First-principles data

compound  space group  system  theory  remark  lowest principal component of the activation elastic dipole tensor, transition state minus the orientation average of the ground state (positive if the crystal expands) [eV]  middle principal value of the elastic dipole difference between the transition state and the orientational average of the ground state, positive for expansion [eV]  largest principal value of the saddle-point elastic dipole tensor relative to the orientationally averaged ground-state dipole tensor (positive for lattice expansion) [eV]
C-type yttrium(III) oxide  -  Mn interstitial migration, path: the lowest for long-range travel, charge +2  HSE06  a rival form or path lies close; the supercell may bias an open shell's anisotropy; not checked against measurements  -8.4  2.1  4.4
α-calcium fluoride  -  Ge interstitial migration, path: the lowest for long-range travel, charge 0  PBEsol  not checked against measurements  -5.6  -4.0  7.2
cubic scandium(III) oxide  Ia-3, #206  vacancy-assisted diffusion of substitutional In on Sc sites, path: the lowest for long-range travel, charge -3  HSE06  a rival form or path lies close; not checked against measurements  -8.4  2.2  5.5
zinc blende gallium(III) phosphide  F-43m, #216  Pd interstitial migration, path: the lowest for long-range travel, charge 0  r2SCAN  not checked against measurements  -0.1  1.8  3.1